According to r2SCAN, La2Pd2Pt6P (Amm2) has a shortest Pt–P bond length of 2.24 Å, a shortest Pd–P bond length of 2.28 Å, a NN Pt–Pt separation of 2.67 Å and a shortest La–Pt bond length of 3.02 Å.
At the r2SCAN+rVV10 level, Rb2Ag2GeSe4 (Fddd) shows a shortest Ge–Se bond length of 2.38 Å, a shortest Ag–Se bond length of 2.49 Å and a shortest Rb–Se bond length of 3.43 Å.
According to r2SCAN, Sr3MgIn2 intermetallic (P4/mmm, no. 123) has a shortest Sr–In bond length of 3.50 Å and a shortest Sr–Mg bond length of 3.63 Å.
According to r2SCAN+rVV10, C12H13ClO (Cc, no. 9) has a shortest C–H bond length of 1.08 Å, a NN C–C separation of 1.31 Å, a shortest C–O bond length of 1.32 Å and a shortest C–Cl bond length of 1.74 Å.